Within HSE06-D3//r²SCAN+rVV10, Si2Cl6 adsorbed on dried amorphous SiO2, with strained, exposed Si and 1.4 free OH per nm² (coverage 0.69 per nm², reacted: split into Si2Cl5 (on O) and Cl (on Si), 1 Si-Cl bond opened) (remark: the same calculation in r2SCAN+rVV10 missed its lab check; one small patch, and a learned potential made the glass; the surface is metastable, as it has a lower form; other products may be lower) is found to have an energy change on reactive adsorption of the gas-phase molecule (negative if exothermic) of -3.51 eV.
Within ωB97M-V//r²SCAN+rVV10, SiMe2Cl2 adsorbed on bare Si(100), with buckled dimers (p(2×2)) (coverage 0.85 per nm², reacted: split into SiC2H6Cl (on Si) and Cl (on Si), 1 Si-Cl bond opened) (remark: the same calculation in r2SCAN+rVV10 missed its lab check; other products may be lower) is found to have an energy change on reactive adsorption of the gas-phase molecule (negative if exothermic) of -2.58 eV.